Formula & Case & Method & Remark & Result \\
\hline
Ba,Mo-codoped polar orthorhombic HfO$_{2}$ (Pca2₁) with 3.12% Ba and 3.12% Mo on the cation sites & unstressed, one Hf$_{30}$BaMoO$_{64}$ special quasi-random structure, single-domain, long axis labelled 1, positive 3 along the polarization relative to the fluorite parent phase & DFT-HSE06 & not checked against measurements; uncertain, as one strain is very soft; functionals disagree widely & piezoelectric coefficient d$_{33}$ -7.9 pm/V \\
Ba,Ta-codoped polar orthorhombic ZrO$_{2}$ (Pca2₁) with 6.25% Ba and 12.5% Ta on the cation sites & unstressed, one Zr$_{26}$Ta$_{4}$Ba$_{2}$O$_{64}$ special quasi-random structure, single-domain, long axis labelled 1, positive 3 along the polarization relative to the fluorite parent phase & r2SCAN+rVV10 & not checked against measurements & piezoelectric coefficient d$_{33}$ -2.0 pm/V; piezoelectric coefficient d$_{31}$ -5.0 pm/V; piezoelectric coefficient d$_{32}$ -4.8 pm/V; piezoelectric coefficient d$_{15}$ -4.3 pm/V; piezoelectric coefficient d$_{24}$ 7.2 pm/V; film piezoelectric modulus d33,f under substrate clamping, along c -5.08 pm/V \\